First-principles data

1. Ag5(PO4)Te in P4/nmm, no. 129: DFT (r2SCAN) NN P–O separation 1.55 Å, NN Ag–O separation 2.37 Å, NN Ag–Te separation 2.70 Å
2. Cd4BeTe5 in I-4, no. 82: r2SCAN+rVV10 NN Be–Te separation 2.46 Å, NN Cd–Te separation 2.81 Å